[HSE06@PBE] W2MoS5Se, sheet (remark: doubtful): ionization potential = 5.99 eV